Computed values

HCHO on Mo(110) precovered with 1.7 ethylbenzene molecules per nm², 1.75 nm² cell, PhEt: ethylbenzene
functional: optB88-vdW//rev-vdW-DF2
remark: the same calculation in rev-vdW-DF2 missed its lab check on clean surfaces; the search may have missed a lower arrangement of the layer
E_ad (negative = bound): -2.33 eV

CH3OH adsorbed on Ru(0001) precovered with 2.0 CH2CHCHCH2 per nm², 1.02 nm² cell
functional: optB88-vdW//rev-vdW-DF2
remark: the same calculation in rev-vdW-DF2 missed its lab check on clean surfaces
E_ad (negative = bound): -0.62 eV

Ni(acac)2 adsorbed on Al/Ni-terminated NiAl(110) precovered with 4.9 C2H5 per nm², 1.64 nm² cell, acac: acetylacetonate
functional: rev-vdW-DF2
remark: this method missed its lab check on clean surfaces
E_ad (negative = bound): -0.75 eV

CoCp(CO)2 adsorbed on Si0.5Ge0.5(100), with OH on each dimer's Si and H on its Ge, on alternate sides of the row, non-dissociative adsorption, θ = 0.82 nm⁻²
functional: ωB97M-V//r2SCAN+rVV10
remark: not checked against measurements; one random arrangement of the alloy
energy of adsorption, negative when adsorption is favorable: -0.69 eV

adsorbed RhCl(CO)2 on Rh(211) with preadsorbed Cl at 5.6 atoms/nm², periodic surface cell of 1.07 square nanometres
functional: RPBE//rev-vdW-DF2
remark: the same calculation in rev-vdW-DF2 missed its lab check on clean surfaces; the layer rearranges into a higher form than its reference, and a lower one may exist
E_ad (negative = bound): -0.96 eV

WF6 adsorbed on α-cristobalite SiO2(101) with 4.9 NH2 per nm², coverage 0.61 per nm², intact
functional: rev-vdW-DF2//r2SCAN+rVV10
remark: not checked against measurements; the surface is metastable, as it has a lower form
energy of adsorption, negative when adsorption is favorable: -0.68 eV

SiH3N(CH3)2 adsorbed on Ru/Si-terminated CsCl-type RuSi(110) precovered with 14.4 Si per nm², periodic surface cell of 0.97 square nanometres
functional: r2SCAN+rVV10//rev-vdW-DF2
remark: the same calculation in rev-vdW-DF2 missed its lab check on clean surfaces
E_ad (negative = bound): -0.72 eV

Cl adatom on the Ni-terminated (100) facet of δ-Ni2Si, with lattice parameters b < a < c and 2.9 CH2CHCH2 per nm² preadsorbed, periodic surface cell of 1.05 square nanometres
functional: rev-vdW-DF2
remark: this method missed its lab check on clean surfaces
E_ad (negative = bound): -3.32 eV
change in adsorption energy relative to the clean surface (positive = weaker binding): 0.24 eV

SiH3(NMe2) adsorbed on bare monoclinic ZrO2(001), non-dissociative adsorption, θ = 0.93 nm⁻²
functional: ωB97M-V//r2SCAN+rVV10
remark: not checked against measurements; the surface is metastable, as it has a lower form; at best metastable, as a reacted form is lower in r2SCAN+rVV10
energy of adsorption, negative when adsorption is favorable: -2.18 eV

single Cl atom bound to the Al/Co-terminated CoAl(110) slab already carrying 17.6 extra Co adatoms per nm², periodic surface cell of 0.91 square nanometres
functional: optB88-vdW//rev-vdW-DF2
remark: the same calculation in rev-vdW-DF2 missed its lab check on clean surfaces
E_ad (negative = bound): -4.01 eV
change in adsorption energy relative to the clean surface (positive = weaker binding): -0.26 eV

CH3CH(CH3)OH_ads on platinum (111)
functional: optB88-vdW//rev-vdW-DF2
remark: the same calculation in rev-vdW-DF2 missed its lab check
E_ad (negative = bound): -0.82 eV
E_form (ref. CH4(g), H2O(g), H2(g)): 1.30 eV

BCl3 on GaN(10-10) capped by one F per surface Ga and one H per surface N, non-dissociative adsorption, θ = 1.01 nm⁻²
functional: HSE06-D3//r2SCAN+rVV10
remark: not checked against measurements; at best metastable, as a reacted form is lower in r2SCAN+rVV10
energy of adsorption, negative when adsorption is favorable: -0.53 eV

CH3 adsorbed on Si-terminated tetragonal WSi2(112) precovered with 4.0 N(CH3)2 per nm², periodic surface cell of 1.24 square nanometres
functional: RPBE//rev-vdW-DF2
remark: the same calculation in rev-vdW-DF2 missed its lab check on clean surfaces
E_ad (negative = bound): -1.91 eV
change in adsorption energy relative to the clean surface (positive = weaker binding): 0.63 eV

N2H4 adsorbed on a free monolayer of MoS2, with one top S in 16 missing, coverage 0.72 per nm², intact
functional: RPBE-D3//r2SCAN+rVV10
remark: not checked against measurements
energy of adsorption, negative when adsorption is favorable: -0.36 eV

CO2 on clean monoclinic HfO2(001), non-dissociative adsorption, θ = 0.95 nm⁻²
functional: HSE06-D3//r2SCAN+rVV10
remark: the surface is metastable, as it has a lower form
energy of adsorption, negative when adsorption is favorable: -2.27 eV

SiHCl3 adsorbed on fluorinated rutile TiO2(110), with 5.2 terminal F and 5.2 bridging F per nm², coverage 0.87 per nm², intact
functional: ωB97M-V//r2SCAN+rVV10
remark: not checked against measurements; depends on the slab's thickness; the surface is metastable, as it has a lower form; at best metastable, as a reacted form is lower in r2SCAN+rVV10
energy of adsorption, negative when adsorption is favorable: -0.39 eV

pyridine on clean Au(111), non-dissociative adsorption, θ = 0.86 nm⁻²
functional: r2SCAN+rVV10
remark: this method missed its lab check; the real surface's reconstruction is left out
energy of adsorption, negative when adsorption is favorable: -0.87 eV

CpCo(CO)2 adsorbed on bare Ta(110), non-dissociative adsorption, θ = 0.81 nm⁻²
functional: r2SCAN+rVV10
remark: this method missed its lab check
energy of adsorption, negative when adsorption is favorable: -6.80 eV

NiCp(NO) adsorbed on Ni/Si-terminated NiSi(111) precovered with 2.6 H per nm², periodic surface cell of 1.16 square nanometres
functional: r2SCAN+rVV10//rev-vdW-DF2
remark: the same calculation in rev-vdW-DF2 missed its lab check on clean surfaces
E_ad (negative = bound): -2.84 eV
change in adsorption energy relative to the clean surface (positive = weaker binding): 0.43 eV

WF6 adsorbed on bare GaSb(110), coverage 0.63 per nm², intact
functional: rev-vdW-DF2//r2SCAN+rVV10
remark: the same calculation in r2SCAN+rVV10 missed its lab check; the gap nearly closes, so it's sensitive to the cell and method
energy of adsorption, negative when adsorption is favorable: -0.38 eV

SiH2I2 adsorbed on Si-terminated IrSi(011) (axes b < a < c) precovered with 8.3 I per nm², 1.57 nm² cell
functional: r2SCAN+rVV10//rev-vdW-DF2
remark: the same calculation in rev-vdW-DF2 missed its lab check on clean surfaces
E_ad (negative = bound): -0.61 eV

BCl3 adsorbed on bare tetragonal SrTiO3(001), TiO2-ended, coverage 0.83 per nm², intact
functional: HSE06-D3//r2SCAN+rVV10
remark: not checked against measurements; the real surface's reconstruction is left out
energy of adsorption, negative when adsorption is favorable: -2.87 eV

BCl3 on AlN(10-10) with OH on all top Al sites and H on all top N sites, one per site, non-dissociative adsorption, θ = 1.08 nm⁻²
functional: r2SCAN+rVV10
remark: not checked against measurements; the surface is metastable, as it has a lower form; a bond of the surface opens
energy of adsorption, negative when adsorption is favorable: -1.62 eV

acetylacetone (enol) adsorbed on fluorinated α-Al2O3(0001), with 5.1 terminal F and 5.1 bridging F per nm², coverage 0.73 per nm², intact
functional: rev-vdW-DF2//r2SCAN+rVV10
remark: not checked against measurements; a bond of the surface opens
energy of adsorption, negative when adsorption is favorable: -1.53 eV

O2 on the fluorinated (0001) surface of wurtzite ZnO, bridging F density 5.6 nm⁻², non-dissociative adsorption, θ = 0.92 nm⁻²
functional: RPBE-D3//r2SCAN+rVV10
remark: not checked against measurements; the slab has an unscreened polarization field
energy of adsorption, negative when adsorption is favorable: -0.14 eV

Al(Me-amd)(CH3)2 adsorbed on Al-terminated Ni2Al3(10-11), Me-amd: N,N'-dimethylacetamidinate
functional: r2SCAN+rVV10//rev-vdW-DF2
remark: the same calculation in rev-vdW-DF2 missed its lab check
E_ad (negative = bound): -2.42 eV
ΔE_f [Al(s), CH4(g), NH3(g), H2(g) reference]: 2.84 eV

HNMe2 adsorbed on hydroxylated MgO(111), with 13.1 bridging OH per nm², coverage 1.09 per nm², intact
functional: ωB97M-V//r2SCAN+rVV10
remark: not checked against measurements
energy of adsorption, negative when adsorption is favorable: -0.46 eV

AlMe2(OiPr) adsorbed on Si(100)-(2×1), with one NH2 and one H on each dimer, and every NH2 on the same side of the row, non-dissociative adsorption, θ = 0.85 nm⁻²
functional: RPBE-D3//r2SCAN+rVV10
remark: not checked against measurements; counts from the monomer, though the vapour can be largely dimers
energy of adsorption, negative when adsorption is favorable: -1.38 eV

CH3-precovered (7.8 nm⁻²), Si-terminated NbSi2(10-12) with adsorbed SiH3Cl, periodic surface cell of 1.53 square nanometres
functional: RPBE//rev-vdW-DF2
remark: the same calculation in rev-vdW-DF2 missed its lab check on clean surfaces; the surface itself rearranges; the layer rearranges into a higher form than its reference, and a lower one may exist; may include a further rebuilding of the surface
E_ad (negative = bound): 0.66 eV

HI adsorbate on Al-terminated RuAl(100) bearing 5.6 I atoms nm⁻², periodic surface cell of 1.07 square nanometres
functional: optB88-vdW//rev-vdW-DF2
remark: the same calculation in rev-vdW-DF2 missed its lab check on clean surfaces; an adsorbed state may be short-lived
E_ad (negative = bound): -0.55 eV

Co(Me-amd)2 adsorbed on Si-terminated CoSi2(111) precovered with 6.1 Co per nm², 1.49 nm² cell, Me-amd: N,N'-dimethylacetamidinate
functional: r2SCAN+rVV10//rev-vdW-DF2
remark: the same calculation in rev-vdW-DF2 missed its lab check on clean surfaces; may include the slab's own magnetism; may be bound too weakly, as this method favours another spin
E_ad (negative = bound): -4.05 eV

atomic Cl on PtSi(011), Si termination, axis convention b < a < c, precovered by 17.7 Pt per nm², periodic surface cell of 1.58 square nanometres
functional: rev-vdW-DF2
remark: this method missed its lab check on clean surfaces
E_ad (negative = bound): -3.07 eV
change in adsorption energy relative to the clean surface (positive = weaker binding): 0.75 eV